First-principles data

| compound | space group | case | functional | remark | result |
|---|---|---|---|---|---|
| polar o-ZrO$_{2}$ with 6.25% of the cations replaced by Eu and 1.56% of the O sites left vacant as compensation | - | stress-free, one Zr$_{30}$Eu$_{2}$O$_{63}$ SQS, monodomain, 1 = long axis, 3 = polarization direction with fluorite as the nonpolar reference | DFT (PBEsol) | not checked against measurements | piezoelectric tensor component e$_{33}$ -1.11 C m⁻²; piezoelectric tensor component e$_{31}$ -0.59 C m⁻²; piezoelectric tensor component e$_{32}$ -1.51 C m⁻²; piezoelectric tensor component e$_{15}$ -0.04 C m⁻²; piezoelectric tensor component e$_{24}$ 0.89 C m⁻² |
| NiSi$_{2}$/Ga$_{0.67}$Sc$_{0.33}$N/NiSi$_{2}$ stack in short circuit ((0001)-oriented wurtzite film, Si-terminated (111) electrodes) | - | 8 cation planes thick, ordered alloy with zigzag chains of the rarer cation, fluorite-type NiSi2 strained to fit the film, abrupt single-domain model, at the interface that the polarization points away from | r2SCAN+rVV10 | not checked against measurements | interfacial separation (outermost film cations to first electrode plane) 2.43 Å; first-layer buckling of the electrode 0.13 Å; electrode Bader charge (half nearest the interface) 5.11 e/nm²; mean Bader charge on the outermost nitrogen atoms of the film -1.83 e; maximum vertical offset Δz of the film's N from its outermost cations (positive toward the electrode) 0.77 Å |
| a single F adatom on Rh(110) | - | - | DFT (PBEsol) | - | minimum adatom–Rh distance in the ground-state adsorption geometry 2.09 Å; perpendicular height over the clean surface's highest atom, in the most favorable site 1.65 Å; Bader charge at the most stable site -0.60 e; adatom local spin magnetic moment, magnitude, by Hirshfeld analysis at the energetically most favourable site 0.00 μB |
| wurtzite ZnO | P63mc | Ir on Zn's site, charge +2, spin 1/2, about Cs symmetry, nucleus: Ir with 5 O at 1.92 to 2.07 Å, part of the defect and with the most spin | DD-PBE0 on HSE06 geometries | transition-metal guests' couplings missed their lab check; sensitive to the k-mesh; much of the isotropic part may be the PAW potential's error; the PAW potential made test molecules' isotropic parts too large; rough, as it's sensitive to the k-mesh; the orbital term is left out, and may be large; the isotropic part lacks core polarization | isotropic ¹⁹³Ir hyperfine coupling a -44.4 MHz |
| amorphous oxide with a metal composition of In:Ga:Zn = 5:1:6 | - | In atom (with a share of the trapped electrons; neighbours O at 2.10, 2.32, 2.35, 2.39 and 2.47 Å; nearest metal Zn at 2.72 Å; 2.86 Å from the defect) at interstitial H (charge -1; as a hydroxyl; nearest metals Zn at 2.6 Å, In at 2.7 Å, Ga at 2.8 Å, In at 2.9 Å and In at 2.9 Å) | DFT (r2SCAN) | such values missed their lab check, which had only other elements; a learned potential made the glass; it may ionize in a larger cell; metals trap two of the electrons, and in HSE06 such forms are almost never as stable as charge +1 | ¹¹⁵In quadrupole coupling C_Q (eQV_zz/h) -384 MHz; electric-field-gradient (EFG) asymmetry η 0.07 |
| amorphous Ga-Zn-O with Ga:Zn = 2:1 | - | Zn atom (bonded to 4 O; 3.28 Å from the defect) at interstitial H (charge +1; as a hydroxyl; nearest metals Ga at 2.3 Å, Zn at 2.6 Å, Zn at 2.6 Å, Ga at 3.1 Å and Zn at 3.1 Å) | HSE06 on r2SCAN geometries | such values missed their lab check; a learned potential made the glass | ⁶⁷Zn quadrupole coupling constant (C_Q) 22.7 MHz |
| SiCl$_{3}$CH$_{3}$* dissociating to CH$_{3}$* + SiCl$_{3}$* on Si/Ti-terminated C54 TiSi$_{2}$(131) in the a < b < c axis convention | - | - | RPBE//rev-vdW-DF2 | the path may rise further; only an estimate, as no saddle converged; further bonds break past the saddle | activation energy from the adsorbed reactant 0.91 eV; transition-state energy relative to the gas-phase reactant 0.95 eV |
| cobalt metal | No. 225 | [011]-oriented step edge on the (100) face, no reconstruction, monolayer-high, from the (11 -1 1) vicinal surface with 13.5 Å wide terraces | r2SCAN+rVV10 on rescaled PBEsol geometries | this method missed its lab check | energy to form one repeat length of step edge 360 meV; step energy per unit length 145.1 meV/Å |